Within r2SCAN, CaCu5-type SrCu5 (space group P6/mmm) is found to have a ħω_ph at 50% of cumulative ρ(77 K) of 13 meV. Within r2SCAN, tetragonal Al2Zn5S8 (space group I-4m2, #119) is found to have a root-mean-square displacement of Zn along one axis at 298 K of 0.105 Å, a root-mean-square displacement of Al along one axis at 298 K of 0.093 Å and a root-mean-square displacement of S along one axis at 298 K of 0.093 Å. monoclinic WAlO4 (space group C2/m, #12) (temp. 600 K) was studied in r2SCAN+U, where its median phonon mean free path for heat conduction equals 24 nm, its median heat-carrier speed equals 4.0 km/s and its median lifetime of heat-carrying phonons equals 5.9 ps. orthorhombic PbFeO4B (space group Pnma, #62) was studied in HSE06, where its ion-clamped dielectric constant equals 4.45, its real part of the refractive index equals 2.11, its double refraction equals 0.188, its reflectance in the transparent region below the gap equals 0.127 and its electronic contribution to the polarizability equals 11.3 Å³ per formula unit. Within r2SCAN and HSE06, triclinic VCuO3F (space group P-1, #2) is found to have an ion-clamped dielectric constant of 4.92, a vibrational part of the static dielectric constant of 16.2, a real part of the refractive index of 2.22, a double refraction of 0.315, a reflectance in the transparent region below the gap of 0.143 and an electronic contribution to the polarizability of 8.84 Å³ per formula unit. Within r2SCAN, PbFCl-type PrOCl (space group P4/nmm) is found to have a percentage change in lattice constant a for a volume change of 1% of 0.26 and a percentage lattice strain Δc/c at 1% volume dilatation of 0.48. Sr2N (space group R-3m) was studied in r2SCAN+rVV10, where its average vibrational frequency of the strontium atoms equals 122 cm-1 and its average vibrational frequency of the nitrogen atoms equals 312 cm-1. tetragonal InPd2Y2 (space group P4/mbm, #127) was studied in r2SCAN, where its vibrational contribution to the free energy at 50 K equals 19 meV/atom, its vibrational contribution to the free energy at 100 K equals 12 meV/atom, its vibrational contribution to the free energy at 200 K equals -15 meV/atom, its vibrational contribution to the free energy at 298 K equals -55 meV/atom, its vibrational contribution to the free energy at 600 K equals -220 meV/atom and its vibrational contribution to the free energy at 1000 K equals -499 meV/atom. Within r2SCAN+SOC, n-type conduction in langasite-type SnGa5La3O14 is found to have an absolute Seebeck coefficient S(T = 900 K) at doping level N = 1e+18 cm⁻³ of -527 uV/K, an absolute Seebeck coefficient S(T = 900 K) at doping level N = 1e+19 cm⁻³ of -331 uV/K and an absolute Seebeck coefficient S(T = 900 K) at doping level N = 1e+20 cm⁻³ of -150 uV/K. Within r2SCAN+U and HSE06, monoclinic Mn2CaO6 (space group C2/m, #12) is found to have a static dielectric constant of 14.9. Within r2SCAN+rVV10, Rb6OBr4 (space group R-3c) is found to have a Rb c-axis RMS displacement at 298 K of 0.157 Å, a Rb RMS displacement ⊥ c at 298 K of 0.165 Å, an O c-axis RMS displacement at 298 K of 0.133 Å, an O RMS displacement ⊥ c at 298 K of 0.145 Å, a Br c-axis RMS displacement at 298 K of 0.165 Å and a Br RMS displacement ⊥ c at 298 K of 0.182 Å. Within r2SCAN, monoclinic Nb2La5O12 (space group C2/m, #12) is found to have a root-mean-square displacement of La along one axis at 0 K of 0.032 Å, a root-mean-square displacement of Nb along one axis at 0 K of 0.033 Å and a root-mean-square displacement of O along one axis at 0 K of 0.058 Å. orthorhombic V2Nb4Si5 (space group Ibam, #72) was studied in r2SCAN, where its percentage change in lattice constant a for a volume change of 1% equals 0.32, its percent change in lattice parameter b per 1% change in volume equals 0.31 and its percentage lattice strain Δc/c at 1% volume dilatation equals 0.37. Positive charge carriers (holes) in monoclinic BiTeO4 (space group C2, #5) was studied in r2SCAN+SOC, where its maximum power factor divided by relaxation time at room temperature equals 14 ×10¹⁰ W/(m K² s), its maximum power factor divided by relaxation time at 600 K equals 18 ×10¹⁰ W/(m K² s) and its maximum power factor divided by relaxation time at 900 K equals 20 ×10¹⁰ W/(m K² s). Experimentally, TiBaO3 (P4mm) has a linear thermal expansion coefficient of 15.7 10⁻⁶/K (single crystal, in the basal plane, 277 to 293 K) and a linear thermal expansion coefficient of 6.2 10⁻⁶/K (single crystal, along c, 277 to 293 K). rhombohedral TiBaO3 was studied in r2SCAN, where its axial thermal expansivity (1/a)(da/dT) at room temperature equals 10.1 ppm/°C, its b-axis CTE at room temperature equals 10.1 ppm/°C and its lattice thermal expansion coefficient (1/c)(dc/dT) at room temperature equals 9.5 ppm/°C. orthorhombic TaY2LaO7 (space group Cmcm, #63) (temp. 300 K) was studied in r2SCAN, where its κL along a in a single 100 nm grain equals 2.7 W m-1 K-1, its intragrain lattice thermal conductivity along b for a grain size of 100 nm equals 2.4 W m-1 K-1 and its intragranular κ_lat along the c axis (grain size 100 nm) equals 3.8 W m-1 K-1. Within r2SCAN, orthorhombic Ga2Sr5N4 (space group Cmce, #64) is found to have a highest phonon frequency ω_max of 532 cm-1, a mean vibrational frequency of 220 cm-1, a first-moment Debye temperature of 422 K, a maximum phonon gap of 41 cm-1, a zero-point energy of 40.9 meV/atom and a heat capacity per unit mass at constant volume and 298 K of 0.385 J g⁻¹ K⁻¹. Within r2SCAN+SOC, positive charge carriers (holes) in skutterudite IrSb3 (remark: The undoped crystal's own electrons and holes change the coefficient by 10 μV/K or more up to 10¹⁸ per cm³ at 600 K and up to 10¹⁸ at 900 K, and the second set's often at heavier doping and lower temperature too. Those values hang on the gap, and on giving electrons and holes the same relaxation time. HSE06 gives these bands a gap of 0.70 eV) is found to have a maximum power factor divided by relaxation time at room temperature of 0.93 ×10¹⁰ W/(m K² s), a maximum power factor divided by relaxation time at 600 K of 2.7 ×10¹⁰ W/(m K² s) and a maximum power factor divided by relaxation time at 900 K of 7.2 ×10¹⁰ W/(m K² s). triclinic TiI4O12 (space group P-1, #2) was studied in r2SCAN, where its highest polar LO phonon frequency equals 877 cm-1. Within r2SCAN+SOC, tetragonal Sn2ZnCdAs4 (space group I-4, #82) (remark: The undoped crystal's own electrons and holes change the coefficient by 10 μV/K or more up to 10¹⁸ per cm³ at 300 K, up to 10¹⁹ at 600 K and up to 10²⁰ at 900 K, and the second set's often at heavier doping and lower temperature too. Those values, of which some even have their sign reversed, hang on the gap, and on giving electrons and holes the same relaxation time. r2SCAN usually makes a gap too narrow. HSE06 gives these bands a gap of 0.45 eV) is found to have a Seebeck coefficient S (undoped, DOS scattering, 300 K) of -87 uV/K, a Seebeck coefficient S (undoped, DOS scattering, 600 K) of -36 uV/K and a Seebeck coefficient S (undoped, DOS scattering, 900 K) of -26 uV/K. Electrons in SrCaSn (space group Pnma) was studied in HSE06+SOC, where its absolute Seebeck coefficient S(T = 900 K) at doping level N = 1e+18 cm⁻³ equals -326 uV/K, its absolute Seebeck coefficient S(T = 900 K) at doping level N = 1e+19 cm⁻³ equals -390 uV/K, its absolute Seebeck coefficient S(T = 900 K) at doping level N = 1e+20 cm⁻³ equals -230 uV/K and its absolute Seebeck coefficient S(T = 900 K) at doping level N = 1e+21 cm⁻³ equals -107 uV/K. monoclinic BeAs2 (space group C2/c, #15) was studied in r2SCAN+SOC (remark: The undoped crystal's own electrons and holes change the coefficient by 10 μV/K or more up to 10¹⁸ per cm³ at 600 K and up to 10¹⁹ at 900 K, and the second set's often at heavier doping and lower temperature too. Those values hang on the gap, and on giving electrons and holes the same relaxation time. r2SCAN usually makes a gap too narrow. HSE06 gives these bands a gap of 0.92 eV), where its Seebeck coefficient S (undoped, DOS scattering, 300 K) equals 813 uV/K, its Seebeck coefficient S (undoped, DOS scattering, 600 K) equals 374 uV/K and its Seebeck coefficient S (undoped, DOS scattering, 900 K) equals 232 uV/K. Within r2SCAN, monoclinic ScSr2SbO6 (space group P2_1/c, #14) is found to have a root-mean-square displacement of Sr along one axis at 298 K of 0.083 Å, a root-mean-square displacement of Sc along one axis at 298 K of 0.060 Å, a root-mean-square displacement of Sb along one axis at 298 K of 0.050 Å and a root-mean-square displacement of O along one axis at 298 K of 0.088 Å. Within r2SCAN, monoclinic BaS2C2N2 (space group C2/c, #15) is found to have a Ba rms displacement from equilibrium along a, ⟨u_a²⟩^(1/2), at 298 K of 0.139 Å, an rms displacement of Ba along the b axis at 298 K of 0.126 Å, a Ba c-axis RMS displacement at 298 K of 0.134 Å, a C rms displacement from equilibrium along a, ⟨u_a²⟩^(1/2), at 298 K of 0.162 Å, an rms displacement of C along the b axis at 298 K of 0.142 Å and a C c-axis RMS displacement at 298 K of 0.164 Å. 2H-ZnSe was studied in r2SCAN, where its elastic constant C11 equals 107 GPa, its elastic constant C12 equals 49.1 GPa, its elastic constant C13 equals 36.8 GPa, its elastic constant C33 equals 127 GPa and its elastic constant C44 equals 24.6 GPa. cubic double perovskite TaScBa2O6 (temp. 300 K) was studied in r2SCAN, where its cutoff frequency for 50% of the phonon heat transport equals 81 cm-1 and its cutoff frequency for 90% of the phonon heat transport equals 282 cm-1. tetragonal ordered GaSb0.5As0.5 (space group I-42d, #122) was studied in r2SCAN, where its average total dielectric constant (electronic + ionic) equals 15.1, its mean energy ⟨ħω⟩ of the polar phonon modes equals 32 meV and its mean phonon frequency equals 20 meV. Within r2SCAN, LaTiSbO6 (space group P312) (remark: signs depend on the cell's orientation) is found to have a frequency-doubling coefficient d22 of 1.45 pm/V. Within r2SCAN+rVV10, tetragonal Bi2Ca4Te (space group I-42d, #122) (temp. 300 K) is found to have a median phonon mean free path for heat conduction of 29 nm, a median heat-carrier speed of 1.9 km/s and a median lifetime of heat-carrying phonons of 13 ps. Positive charge carriers (holes) in trigonal Ir2Ba3H12 (space group P-3m1, #164) was studied in r2SCAN+SOC (remark: The holes are so heavy that they may hop rather than move in bands, which the calculation assumes), where its maximum power factor divided by relaxation time at room temperature equals 4.5 ×10¹⁰ W/(m K² s), its maximum power factor divided by relaxation time at 600 K equals 3.8 ×10¹⁰ W/(m K² s) and its maximum power factor divided by relaxation time at 900 K equals 2.9 ×10¹⁰ W/(m K² s). Within r2SCAN+SOC, electrons in Ca3Al2P4 (space group C2/c) is found to have a peak relaxation-time-normalized power factor at room temperature with S at least 100 μV K⁻¹ in absolute value of 4.5 ×10¹⁰ W/(m K² s). triclinic RuLaCa2O6 (space group P-1, #2) was studied in r2SCAN, where its Ca rms displacement from equilibrium along a, ⟨u_a²⟩^(1/2), at 298 K equals 0.086 Å, its rms displacement of Ca along the b axis at 298 K equals 0.080 Å, its Ca c-axis RMS displacement at 298 K equals 0.102 Å, its La rms displacement from equilibrium along a, ⟨u_a²⟩^(1/2), at 298 K equals 0.079 Å, its rms displacement of La along the b axis at 298 K equals 0.075 Å and its La c-axis RMS displacement at 298 K equals 0.072 Å.